| Crystal | Space group | Case | Theory | Remark | Result |
|---|---|---|---|---|---|
| B-Nb2O5 | C2/c | interstitial Fe | HSE06 | a lower state may be missing; a further charge may be stable; the carriers may be the host's own; a charge may not be stable; this method missed its lab check | highest stable charge 6 e |
| tetragonal (P42/nmc) HfO2 with Y on 6.25% of the cation sites and Mo on 3.12% of the cation sites | - | stress-free, one quasi-random Hf29Y2MoO64 cell | r2SCAN+rVV10 | this method missed its lab check | energy relative to the polar Pca21 phase 41.7 meV per formula unit |